Simulation summary

crystal	system	method	remark	result
amorphous InGaZnO₄ quenched at 3 K/ps	O atom (bonded to 1 In, 1 Ga and 1 Zn; to 1 In, 1 Ga and 2 Zn without the defect; 3.78 Å from the defect) at interstitial H (charge +1; as a hydroxyl; nearest metals Zn at 2.4 Å, Zn at 2.5 Å, In at 2.7 Å, Ga at 2.7 Å and Zn at 2.8 Å)	LAK on r2SCAN geometries	such values missed their lab check; a learned potential made the glass; includes a lasting rearrangement of the glass	¹⁷O NMR quadrupolar coupling parameter C_Q 3.63 MHz
Ir(111)-(2×2)-O (θ = 1/4, fcc sites)	Cl atom (bonded to H, and to Ir of the surface; donating an H bond to O) of intact adsorbed HCl, adsorbed at a surface density of 0.98 × 10¹⁴ per cm²	r2SCAN on r2SCAN+rVV10 geometries	at best metastable, as a reacted form is lower	ground-state QTAIM charge of Cl -0.28 e; QTAIM charge of Cl in the presence of the core hole, including the hole's charge 0.12 e; screening electrons gained by the adsorbate with the core hole (Bader count, which overstates charge transfer) 0.43
an O vacancy with added 2 H near the interface of amorphous SiO2 on amorphous InGaZnO4 (model 2)	5.7 Å into the amorphous SiO2 from interface 1	HISS	one site in one model; the passivant doesn't stay bonded at the defect; includes a wider rearrangement of the stack; its depth differs with its charge; not checked against measurements	passivation reaction energy at the midgap Fermi level of amorphous InGaZnO₄, chemical potential set by H₂ molecules (negative if exothermic) -1.46 eV
CH₃N(CH₂)CH₃(a) → CH₃N(CH)CH₃(a) + H(a) on the Rh(111) facet	-	harmonic transition-state theory on r2SCAN+rVV10//rev-vdW-DF2	the same calculation in rev-vdW-DF2 missed its lab check on barriers; the slab's lower magnetic state isn't used	log10(k_1/s⁻¹), forward step, T = 200 °C 10.3; log10(k_1/s⁻¹), forward step, T = 300 °C 10.7; log10(k_1/s⁻¹), forward step, T = 400 °C 11.0; log10 of the reverse rate coefficient in s⁻¹ per surface site at 300 °C, for unit coverages of the reacting species 7.3